Simulation summary

LDA predicts that an As atom occupying a Ge lattice site (next to 3 Ge and 1 Sn) in Ge2 Sn1 (P3m1, No. 156) (substituted fraction x = 1/16) has a density of states within about 0.4 eV of the Fermi energy of 0.132 states/eV per atom.

HSE03 gives a neutral vacant Se site (site 4 of 6) in a sheet of Bi1 Sb3 Se6 (20-atom simulation cell) (remark: doubtful: the step to a band edge, which was taken from another method's bands, may not hold here) a computed maximum bandgap in the neighbourhood of the Fermi energy of 0.237 eV and a computed ε(lowest unoccupied) − ε(highest occupied) of 0.000 eV.

PBE predicts that Ba1 O12 Sr3 Zr4 (Im-3m, No. 229) (remark: doubtful) has a m_h* (harmonic average over directions) of 1.330 mₑ.

GFN1-xTB (tight binding) gives Nb5 S2 Se2 (C2/m, No. 12) a V/N of 18 Å³/atom.

r2SCAN+rVV10 predicts that a sheet of Fe1 H2 O2 (P-3m1, No. 164) (2-layer-thick film) has a cleavage energy E_cl of 0.7 J m⁻².

LAK predicts that a neutral Si vacancy in SnSi2O6 (C2/c) (36-atom cell, from the pure elements) (remark: doubtful: it includes the strain energy of another functional's geometry) has a formation enthalpy of 15.7 eV.

PBE predicts that O6 Si1 Ti2 (C2, No. 5) has a mean interatomic distance between silicon and its 4 nearest neighbouring atoms of 1.636 Å and a mean interatomic distance between titanium and its 4 nearest neighbouring atoms of 1.818 Å.

PBEsol gives the (001) surface of rock-salt ZnO (Fm-3m) (4.3 Å film) a mean nearest-neighbour (NN) spacing of 2.111 Å, a height difference between the highest and lowest nuclei in the film of 2.191 Å and a separation of the closest pair of atoms of 2.111 Å.

r²SCAN gives Ge1 N4 O2 Si2 Ti1 (P1, No. 1) (remark: doubtful: it includes the strain energy of another functional's geometry) a formation energy of -1.5 eV/atom.

PBEsol predicts that a Ga atom occupying a C lattice site (site 2 of 2) in C3 Ge1 O8 (C2, No. 5) (substituted fraction x = 1/6) has a unit cell dimension a of 6.319 Å, a lattice parameter b of 6.349 Å, a unit-cell parameter c of 6.140 Å, a mean dopant-site bond length (CN = 4) of 1.821 Å and a lattice volume change on a per-atom basis of 15.61 %.

PBE gives a Mo atom occupying a W lattice site in tetragonal WSi2 (substituted fraction x = 1/9) (remark: doubtful: it includes the strain energy of another functional's geometry) a substitutional energy of -0.6 eV.

PBEsol predicts that Ag2 Cu3 Ni1 Sn2 (Amm2, No. 38) has a density of states within about 0.4 eV of the Fermi energy of 0.386 states/eV per atom.